{"compound": "Y3RhNi", "space_group": "No. 11", "method": "r2SCAN", "a-axis lattice constant [Å]": 7.392, "b lattice parameter [Å]": 3.974, "unit-cell parameter c [Å]": 8.288, "ρ [g/cm3]": 6.180, "average nearest-neighbor distance [Å]": 2.799, "cell angle beta (conventional cell) [°]": 109.0}
{"compound": "double perovskite MgLa2GeO6", "system": "rhenium atom occupying a germanium lattice site (ReGe), 1/4 substitution", "method": "HSE06", "a-axis lattice constant [Å]": 5.548, "unit-cell parameter c [Å]": 13.37, "avg. dopant–NN distance (6 neighbors) [Å]": 2.000, "atomic volume change ΔΩ/Ω0 [%]": 1.761}
{"compound": "La3Au2As4", "system": "thin film exposing the (010) face, approximately 8 Å thick, indexed in the unit cell of the ordered structure", "method": "PBEsol", "a-axis lattice constant [Å]": 8.783, "b lattice parameter [Å]": 13.76, "average nearest-neighbor distance [Å]": 2.666, "out-of-plane distance between the outermost atoms [Å]": 6.673}
{"compound": "TaNbMo2C2", "space_group": "No. 156", "system": "scandium atom occupying a tantalum lattice site (ScTa), 1/4 substitution", "method": "r2SCAN", "a-axis lattice constant [Å]": 3.098, "unit-cell parameter c [Å]": 9.587, "avg. dopant–NN distance (3 neighbors) [Å]": 2.242, "atomic volume change ΔΩ/Ω0 [%]": 0.777}